When an O atom (bonded to 2 In, 1 Ga and 1 Zn at 1.93 to 2.39 Å) in underdense amorphous InGaZnO$_{4}$ of density 5.24 g/cm³ (quenched structure 7, no defects) is calculated with HSE06 on r²SCAN geometries (remark: such values missed their lab check; a learned potential made the glass), the ¹⁷O QCC (C_Q) is 2.45 MHz.
When an O atom (bonded to 1 In, 1 Ga and 1 Zn; 2.79 Å from the defect) at interstitial H (charge -1; as a hydroxyl; nearest metals Ga at 2.4 Å, In at 2.6 Å, In at 2.6 Å, In at 2.6 Å and In at 2.9 Å) in amorphous In-Ga-Zn oxide (In:Ga:Zn = 2:2:1) is calculated with LAK on r²SCAN geometries (remark: such values missed their lab check; a learned potential made the glass; it may ionize in a larger cell; metals trap two of the electrons, and in HSE06 such forms are almost never as stable as charge +1), the ¹⁷O QCC (C_Q) is 5.23 MHz.
We ran r²SCAN on an O atom (bonded to 2 In and 2 Zn at 1.93 to 2.32 Å) in amorphous oxide with a metal composition of In:Ga:Zn = 5:1:6 (quenched structure 4, no defects) (remark: such values missed their lab check; a learned potential made the glass) and found that its ¹⁷O QCC (C_Q) is 2.80 MHz and its η$_{Q}$ is 0.79.
We ran HSE06 on r²SCAN geometries on an O atom (bonded to 3 Ga; 3.88 Å from the defect) at an O vacancy holding two H (charge +2; as one H on metal and a hydroxyl; the missing O was bonded to 3 Ga; nearest metals Ga at 1.8 Å, Ga at 1.9 Å, Ga at 2.4 Å, Ga at 3.1 Å and Ga at 3.5 Å) in Ga$_{2}$O$_{3}$ in the amorphous state (remark: such values missed their lab check; a learned potential made the glass) and found that its ¹⁷O QCC (C_Q) is 6.48 MHz.
When an O atom (bonded to 1 In and 3 Zn; 2.98 Å from the defect) at an O vacancy (charge 0; the missing O was bonded to 1 In, 1 Ga and 1 Zn; nearest metals Ga at 1.6 Å, Zn at 1.6 Å, In at 2.0 Å, In at 3.5 Å and Ga at 3.6 Å) in amorphous oxide with a metal composition of In:Ga:Zn = 2:1:2 is calculated with r²SCAN (remark: such values missed their lab check; a learned potential made the glass; the sign means little, as η is near 1), the ¹⁷O QCC (C_Q) is -3.59 MHz and the η$_{Q}$ is 0.93.
We ran r²SCAN on an O atom (bonded to 3 Ga and 1 Zn; 3.14 Å from the defect) at an O vacancy holding one H (charge +1; as H on metal; the missing O was bonded to 1 Ga and 3 Zn; nearest metals Zn at 1.8 Å, Zn at 1.9 Å, Zn at 2.3 Å, Ga at 2.8 Å and Zn at 3.3 Å) in amorphous oxide with a metal composition of In:Ga:Zn = 1:3:6 (remark: such values missed their lab check; a learned potential made the glass) and found that its ¹⁷O QCC (C_Q) is 1.61 MHz and its η$_{Q}$ is 0.20.
When an O atom (bonded to 1 In, 1 Ga and 2 Zn; 2.68 Å from the defect) at an O vacancy holding one H (charge -1; as H on metal; the missing O was bonded to 1 In and 2 Zn; nearest metals Zn at 1.6 Å, Zn at 1.9 Å, In at 2.0 Å, Zn at 3.0 Å and Zn at 3.1 Å) in amorphous oxide with a metal composition of In:Ga:Zn = 1:1:2 is calculated with LAK on r²SCAN geometries (remark: such values missed their lab check; a learned potential made the glass; it may ionize in a larger cell; metals trap two of the electrons, and in HSE06 such forms are almost never as stable as charge +1), the ¹⁷O QCC (C_Q) is 2.26 MHz.
When an O atom (bonded to 1 Ga and 2 Zn; 2.65 Å from the defect) at interstitial H (charge -1; as H on metal; nearest metals Ga at 1.6 Å, Ga at 2.5 Å, Zn at 2.8 Å, Zn at 2.9 Å and Zn at 3.4 Å) in amorphous oxide with a metal composition of In:Ga:Zn = 1:3:2 is calculated with LAK on r²SCAN geometries (remark: such values missed their lab check; a learned potential made the glass; usually not the lowest form at this charge; includes a lasting rearrangement of the glass), the ¹⁷O QCC (C_Q) is 4.16 MHz.